oxygen vacancy with 2 incorporated fluorine atoms near the interface of amorphous HfO₂ on amorphous In₂O₃, 1.3 Å into the amorphous In2O3 from interface 1 by hybrid DFT (HSE06) (remark: one site in one model; a nearby site is lower; a lower state of another sort isn't counted; a lower structure may be missing; not checked against measurements) -> binding energy (positive if bound) relative to 2 separate atoms of interstitial F 5.8 Å into the amorphous In2O3 (Fermi level at the VBM of amorphous In2O3) -4.09 eV, binding energy (positive if bound) relative to 2 separate atoms of interstitial F 5.8 Å into the amorphous In2O3 (Fermi level at mid-gap of amorphous In2O3) -0.01 eV, binding energy (positive if bound) relative to 2 separate atoms of interstitial F 5.8 Å into the amorphous In2O3 (Fermi level at the CBM of amorphous In2O3) 1.21 eV